Computed values

ZrTiSn₃Se₁₀ (Cm) by LDA => electronic density of states near the Fermi level (within about 0.4 eV) 0.283 states/eV per atom
Al5PAs3Sb (Imm2), (010) surface, 6.1 Å film by PBEsol => calculated bandgap 0.0 eV
nadorite (PbSbO₂Cl), (100) surface, 5.7 Å film by HSE06 => calculated minimum vertical band gap 2.869 eV
BeCd₄Se₂Te₃ (Cm), (010) surface, 4.3 Å film by PBEsol => calculated minimum vertical band gap 2.144 eV
ordered Ge₀.₅Si₀.₅O₂ (P2₁/c), (010) surface, 4.3 Å film by LDA => conduction band minimum below the vacuum level 5.8 eV
Sn3GeN2Br2, sheet by PBE => formation energy per atom -0.1 eV/atom
YSc₂AlN₄ (Pmmm), S substituting for N (next to 2 Al and 4 Sc), 1 in 16 by PBEsol (remark: doubtful: it includes the strain energy of another functional's geometry) => substitutional energy 1.0 eV
SnPbSi₂ (P3m1) by LAK => formation energy per atom 0.4 eV/atom
CoNiSi₄ (R-3m) by r2SCAN => electronic density of states near the Fermi level (within about 0.4 eV) 0.170 states/eV per atom
cubic spinel germanium nitride, In substituting for Ge (4-fold site), 8.33% In by LDA (remark: doubtful: the moment doesn't fit the electron count, so bands are partly filled on this k-mesh) => total magnetization of the cell 0.800 μB, largest local spin magnetic moment μ_spin 0.098 μB
HfTiN2 (P4/mmm), neutral Ti vacancy, under +2% of biaxial strain in the (001) plane, 32-atom cell by PBEsol => average nearest-neighbor outward relaxation at the defect site 0.117 angstrom, maximum change in position of a host atom 0.144 angstrom
MnS (Fm-3m) by LDA (VWN) (remark: not the ground state) => magnetic moment 2.0 μ_B/atom
ordered W₀.₅Mo₀.₅Si₂ (Cmme), (110) surface, 3.9 Å film by PBEsol => surface energy 2.8 J m-2
RhCo (C2/m), (100) surface, 16.6 Å film by PBEsol => electron work function 5.2 eV
ordered Mg₀.₂Zn₀.₈S (R3m), (11-20) surface, 5.8 Å film by r2SCAN => ionization potential 6.3 eV
ThRhSi₃ (I4mm), neutral Si monovacancy (5-fold site), 25-atom cell by PBEsol => electronic density of states near the Fermi level (within about 0.4 eV) 0.434 states/eV per atom
Si₄Ge₃C (P-43m), Al substituting for Si, 6.25% Al by LDA (remark: doubtful) => electronic density of states near the Fermi level (within about 0.4 eV) 0.155 states/eV per atom
NaLi₅ZnGa₂ (Cm) by r2SCAN+D3(BJ) (remark: doubtful: it includes the strain energy of another functional's geometry) => formation energy per atom -0.2 eV/atom
Ni (nickel), (001) surface, 10.4 Å film by PBEsol => electronic density of states near the Fermi level (within about 0.2 eV) 1.648 states/eV per atom, degree of spin polarisation around EF -80.55 %, largest local spin magnetic moment μ_spin 0.768 μB
ScPO₄ (scandium phosphate) (I-4), (100) surface, 8.6 Å film by PBE => conduction band minimum below the vacuum level 4.2 eV
ilmenite CdSnO3 (R-3), (0001) surface, 20.0 Å film by PBEsol => ionization potential 6.4 eV
Sn₂Pb₃Ge₃Te₂Se₆ (Cm) by r2SCAN+rVV10 => directionally averaged hole effective mass (harmonic mean) 0.458 m_e
Ga2AlN2As (P3m1) by r2SCAN => electronic density of states near the Fermi level (within about 0.4 eV) 0.155 states/eV per atom
spinel Lu₂MnS₄, neutral C interstitial defect, 28-atom cell by PBEsol (remark: doubtful) => calculated widest band gap in the vicinity of the Fermi level 0.570 eV, calculated HOMO-LUMO energy gap ΔEHL 0.570 eV
GaAl₂P₂As (P3m1), neutral As-on-Ga antisite defect, 24-atom cell, from the pure elements by LDA (remark: doubtful: it includes the strain energy of another functional's geometry) => formation energy 2.0 eV
FeNiHfTiO₆ (R3) by PBEsol (remark: doubtful) => electronic density of states near the Fermi level (within about 0.4 eV) 0.392 states/eV per atom, degree of spin polarisation around EF -99.93 %
GeTiO₃ (R-3), 2D form, 1 layer by rev-vdW-DF2 => directionally averaged hole effective mass (harmonic mean) 1.284 m_e
PdSeS (P2₁/c) by PBE => calculated HOMO-LUMO energy gap ΔEHL 0.200 eV
Ge3Si3P4As2 (Cm), sheet, 2 layers by PBE+D3(BJ) => cleavage energy Ecl 0.4 J m-2
B4P3N (P-43m) by PBEsol => mean atomic volume 10 Å3/atom
CaC2-type lanthanum dicarbide, (110) surface, 8.3 Å film by PET-MAD-S 1.6 (machine-learned potential) => surface energy 0.6 J m-2
Hf₆C₅ (C2/m), (110) surface, 4.7 Å film by PBE => electron work function 3.1 eV